First-principles data

Formula, Case, Theory, Remark, log10(R_Cu(111)/R_SiOCH) for uptake at 150 °C, log10(R_Cu(111)/R_SiOCH) for uptake at 250 °C, log10(R_Cu(111)/R_SiOCH) for uptake at 350 °C
"bare Cu(111) versus methylated amorphous SiO2 (a model of SiOCH), with 2.8 Si-CH3 and 1.4 OH per nm²", "initial uptake of RuO4 with no inhibitor, precursor at 10 Pa", transition-state theory on rev-vdW-DF2//r²SCAN+rVV10 (no better than guessing on published processes), "this method missed its lab check on sticking probabilities; first steps on ideal surfaces, not a film's selectivity; one patch of a glass that a learned potential made; the slab may have a lower form; this approach missed its lab check on selectivity; uptake on Cu(111) may be too high; uptake on SiOCH may be too low", 13.8, 11.9, 10.6